First-principles data

* S diffusion along the Σ11 (113)[1-10] symmetric tilt grain boundary in fcc Rh: r2SCAN (remark: this method missed its lab check) migration energy of the S–vacancy pair on Rh sites along [1-10] 1.28 eV, migration energy of the S–vacancy pair on Rh sites along [33-2] 1.60 eV, E<sub>m</sub>(S_i) along [1-10], interstitial or interstitialcy 1.80 eV, E<sub>m</sub>(S_i) along [33-2], interstitial or interstitialcy 2.14 eV